Computed values

| Crystal | Space group | Case | Theory | Remark | Result |
|---|---|---|---|---|---|
| 2H-MoSeS | P63mc | electrons | r2SCAN + SOC | The undoped crystal's own electrons and holes change the coefficient by 10 μV/K or more up to 10¹⁸ per cm³ at 900 K, and the second set's often at heavier doping and lower temperature too. Those values hang on the gap, and on giving electrons and holes the same relaxation time. r2SCAN usually makes a gap too narrow. HSE06 gives these bands a gap of 1.35 eV | thermoelectric power at 600 K and a carrier density of 1e+18 cm⁻³ -709 μV/K; thermoelectric power at 600 K and a carrier density of 1e+19 cm⁻³ -511 μV/K; thermoelectric power at 600 K and a carrier density of 1e+20 cm⁻³ -317 μV/K; thermoelectric power at 600 K and a carrier density of 1e+21 cm⁻³ -145 μV/K |
| orthorhombic palladium(IV) fluoride | Fdd2 | hole carriers | HSE06 + SOC | The holes are so heavy that they may hop rather than move in bands, which the calculation assumes | thermoelectric power at 600 K and a carrier density of 1e+18 cm⁻³ 848 μV/K; thermoelectric power at 600 K and a carrier density of 1e+19 cm⁻³ 650 μV/K; thermoelectric power at 600 K and a carrier density of 1e+20 cm⁻³ 452 μV/K; thermoelectric power at 600 K and a carrier density of 1e+21 cm⁻³ 255 μV/K |
| monoclinic N6ScY5 | C2/m | n-type conduction | HSE06 + SOC | - | thermoelectric power at 600 K and a carrier density of 1e+18 cm⁻³ -535 μV/K; thermoelectric power at 600 K and a carrier density of 1e+19 cm⁻³ -338 μV/K; thermoelectric power at 600 K and a carrier density of 1e+20 cm⁻³ -156 μV/K; thermoelectric power at 600 K and a carrier density of 1e+21 cm⁻³ -42 μV/K |
| monoclinic As3Mg2PSi2 | C2 | hole carriers | HSE06 + SOC | - | thermoelectric power at 600 K and a carrier density of 1e+18 cm⁻³ 574 μV/K; thermoelectric power at 600 K and a carrier density of 1e+19 cm⁻³ 383 μV/K; thermoelectric power at 600 K and a carrier density of 1e+20 cm⁻³ 230 μV/K; thermoelectric power at 600 K and a carrier density of 1e+21 cm⁻³ 119 μV/K |
| tetragonal GeIn2S | I-42d | hole carriers | r2SCAN + SOC | The undoped crystal's own electrons and holes change the coefficient by 10 μV/K or more up to 10¹⁹ per cm³ at 600 K and up to 10²⁰ at 900 K, and the second set's often at heavier doping and lower temperature too. Those values, of which some even have their sign reversed, hang on the gap, and on giving electrons and holes the same relaxation time. r2SCAN usually makes a gap too narrow. HSE06 gives these bands a gap of 0.70 eV | thermoelectric power at 600 K and a carrier density of 1e+18 cm⁻³ -13 μV/K; thermoelectric power at 600 K and a carrier density of 1e+19 cm⁻³ 511 μV/K; thermoelectric power at 600 K and a carrier density of 1e+20 cm⁻³ 344 μV/K; thermoelectric power at 600 K and a carrier density of 1e+21 cm⁻³ 161 μV/K |
| tetragonal Ga2GeTe | I-42d | n-type conduction | HSE06 + SOC | - | thermoelectric power at 600 K and a carrier density of 1e+18 cm⁻³ -469 μV/K; thermoelectric power at 600 K and a carrier density of 1e+19 cm⁻³ -302 μV/K; thermoelectric power at 600 K and a carrier density of 1e+20 cm⁻³ -161 μV/K; thermoelectric power at 600 K and a carrier density of 1e+21 cm⁻³ -73 μV/K |
| trigonal Ba2BrH3 | P-3m1 | hole carriers | HSE06 + SOC | - | thermoelectric power at 600 K and a carrier density of 1e+18 cm⁻³ 552 μV/K; thermoelectric power at 600 K and a carrier density of 1e+19 cm⁻³ 354 μV/K; thermoelectric power at 600 K and a carrier density of 1e+20 cm⁻³ 159 μV/K; thermoelectric power at 600 K and a carrier density of 1e+21 cm⁻³ 25 μV/K |
| cubic caesium hexachlorogermanate | Fm-3m | n-type conduction | r2SCAN + SOC | - | thermoelectric power at 600 K and a carrier density of 1e+18 cm⁻³ -524 μV/K; thermoelectric power at 600 K and a carrier density of 1e+19 cm⁻³ -328 μV/K; thermoelectric power at 600 K and a carrier density of 1e+20 cm⁻³ -148 μV/K; thermoelectric power at 600 K and a carrier density of 1e+21 cm⁻³ -38 μV/K |
| Ba2Ag2TeSF2 | P4mm | electrons | HSE06 + SOC | - | thermoelectric power at 600 K and a carrier density of 1e+18 cm⁻³ -451 μV/K; thermoelectric power at 600 K and a carrier density of 1e+19 cm⁻³ -258 μV/K; thermoelectric power at 600 K and a carrier density of 1e+20 cm⁻³ -98 μV/K |
| Cu3VTe3S | R3m | electrons | r2SCAN + SOC | The undoped crystal's own electrons and holes change the coefficient by 10 μV/K or more up to 10¹⁹ per cm³ at 600 K and up to 10²⁰ at 900 K, and the second set's often at heavier doping and lower temperature too. Those values, of which some even have their sign reversed, hang on the gap, and on giving electrons and holes the same relaxation time. r2SCAN usually makes a gap too narrow. HSE06 gives these bands a gap of 0.99 eV | thermoelectric power at 600 K and a carrier density of 1e+18 cm⁻³ 76 μV/K; thermoelectric power at 600 K and a carrier density of 1e+19 cm⁻³ -551 μV/K; thermoelectric power at 600 K and a carrier density of 1e+20 cm⁻³ -395 μV/K; thermoelectric power at 600 K and a carrier density of 1e+21 cm⁻³ -207 μV/K |
| orthorhombic O6SSb2 | P2_12_12 | hole carriers | HSE06 + SOC | - | thermoelectric power at 600 K and a carrier density of 1e+18 cm⁻³ 761 μV/K; thermoelectric power at 600 K and a carrier density of 1e+19 cm⁻³ 562 μV/K; thermoelectric power at 600 K and a carrier density of 1e+20 cm⁻³ 364 μV/K; thermoelectric power at 600 K and a carrier density of 1e+21 cm⁻³ 165 μV/K |
| Ca2SnTe3 | Immm | electrons | r2SCAN + SOC | - | thermoelectric power at 600 K and a carrier density of 1e+18 cm⁻³ -600 μV/K; thermoelectric power at 600 K and a carrier density of 1e+19 cm⁻³ -402 μV/K; thermoelectric power at 600 K and a carrier density of 1e+20 cm⁻³ -212 μV/K; thermoelectric power at 600 K and a carrier density of 1e+21 cm⁻³ -45 μV/K |
| AuSbF6 | Fm-3m | holes | r2SCAN + SOC | The undoped crystal's own electrons and holes change the coefficient by 10 μV/K or more up to 10²⁰ per cm³ at 600 K and up to 10²⁰ at 900 K, and the second set's often at heavier doping and lower temperature too. Those values, of which some even have their sign reversed, hang on the gap, and on giving electrons and holes the same relaxation time. r2SCAN usually makes a gap too narrow. HSE06 gives these bands a gap of 1.70 eV | thermoelectric power at 600 K and a carrier density of 1e+18 cm⁻³ -271 μV/K; thermoelectric power at 600 K and a carrier density of 1e+19 cm⁻³ 44 μV/K; thermoelectric power at 600 K and a carrier density of 1e+20 cm⁻³ 420 μV/K; thermoelectric power at 600 K and a carrier density of 1e+21 cm⁻³ 234 μV/K |
| ThCr2Si2-type As2BaZn2 | - | n-type conduction | r2SCAN + SOC | The undoped crystal's own electrons and holes change the coefficient by 10 μV/K or more up to 10¹⁹ per cm³ at 300 K, up to 10¹⁹ at 600 K and up to 10²⁰ at 900 K, and the second set's often at heavier doping and lower temperature too. Those values hang on the overlap, and on giving electrons and holes the same relaxation time. r2SCAN can close a real gap. HSE06 gives these bands a gap of 0.27 eV | thermoelectric power at 600 K and a carrier density of 1e+18 cm⁻³ -35 μV/K; thermoelectric power at 600 K and a carrier density of 1e+19 cm⁻³ -71 μV/K; thermoelectric power at 600 K and a carrier density of 1e+20 cm⁻³ -88 μV/K |
| spinel zinc aluminum sulfide | - | hole carriers | HSE06 + SOC | - | thermoelectric power at 600 K and a carrier density of 1e+18 cm⁻³ 752 μV/K; thermoelectric power at 600 K and a carrier density of 1e+19 cm⁻³ 553 μV/K; thermoelectric power at 600 K and a carrier density of 1e+20 cm⁻³ 355 μV/K; thermoelectric power at 600 K and a carrier density of 1e+21 cm⁻³ 158 μV/K |
| cubic Au3LaO12Sc4 | Im-3 | n-type conduction | r2SCAN + SOC | - | thermoelectric power at 600 K and a carrier density of 1e+18 cm⁻³ -735 μV/K; thermoelectric power at 600 K and a carrier density of 1e+19 cm⁻³ -537 μV/K; thermoelectric power at 600 K and a carrier density of 1e+20 cm⁻³ -340 μV/K; thermoelectric power at 600 K and a carrier density of 1e+21 cm⁻³ -159 μV/K |